Computed values

Calculations on the etch step (*O)2SiF2 + H2S(g) → (*O)SiF2(SH) + *OH (H2S breaking the Si-O back bond) on geminal-silanol-terminated α-quartz SiO<sub>2</sub>(0001) (9.7 OH nm⁻²) (simulation box with 1.44 nm² in-plane area) with transition-state theory on r2SCAN+rVV10 (remark: this method missed its lab check on barriers; a higher saddle may lie on the way) yield a log10 reaction rate (s⁻¹ per free site, from gas, 1 Torr, 25 °C) of -24.2, a log10 reaction rate (s⁻¹ per free site, from gas, 1 Torr, 250 °C) of -13.2, a log10 reaction rate (s⁻¹ per free site, from gas, 1 Torr, 600 °C) of -7.2, a log10 k (k in s⁻¹, reaction from the adsorbed state, 25 °C) of -21.7, a log10 k (k in s⁻¹, reaction from the adsorbed state, 250 °C) of -7.6 and a log10 k (k in s⁻¹, reaction from the adsorbed state, 600 °C) of 0.0. Calculations on the reaction SiMe3Cl → SiMe3* + Cl* (dissociative adsorption) on clean buckled-dimer Si(100)-p(2×2) (slab model with a 1.18 nm² lateral cell) with transition-state theory on RPBE//r2SCAN+rVV10 (remark: r2SCAN+rVV10 missed its lab check on barriers) yield a base-10 logarithm of the per-site rate (s⁻¹, per free site) of barrier crossing from the gas at 1 Torr and 100 °C of -7.2, a base-10 logarithm of the per-site rate (s⁻¹, per free site) of barrier crossing from the gas at 1 Torr and 200 °C of -5.7, a base-10 logarithm of the per-site rate (s⁻¹, per free site) of barrier crossing from the gas at 1 Torr and 300 °C of -4.6 and a base-10 logarithm of the per-site rate (s⁻¹, per free site) of barrier crossing from the gas at 1 Torr and 400 °C of -3.9.